Simulation summary

Within MS-B86bl, cubic Cu3Cd (space group Pm-3m, cubic) (with the lattice vectors of Au3Cd) is found to have a density of states within about 0.2 eV of the Fermi level of 0.346 states/eV per atom.